Calculated properties

We ran DFT-PBE on scandium aluminum indium nitride (Sc₄AlInN₆) (Pm) (remark: doubtful: it includes the strain energy of another functional's geometry) and found that its E_mix (ref. Sc₂InN₃ and Sc₂AlN₃, both P21/m) is 27.01 meV/atom.